crystal & case & theory & remark & breaking Si-Cl bond distance at the TS [Å] & magnitude of the imaginary vibrational wavenumber at the saddle point, slab kept rigid [1/cm] & net adsorbate charge at the transition state from Bader analysis [e] & ZPE(TS) − ZPE(reactant state) [eV] \\
\hline
dissociation of SiH$_3$Cl* into SiH$_3$* and Cl* on the Si-terminated C54 TiSi$_2$(111) surface precovered with 15.4 F atoms/nm² & surface cell area 1.36 nm² & rev-vdW-DF2 & the layer has a lower arrangement that the search missed; the barrier may be too high, as the path starts above the reactants' lowest state; the surface itself rearranges; counts from the reactant's rearranged layer; the top may be too high, as its layer is in a higher form than the reactant's; may include a further rebuilding of the surface & 2.56 & 165 & -0.14 & 0.00 \\